Ba15Sc16Ir4O45 in C2/m by DFT (r2SCAN) → computed band gap 1.94 eV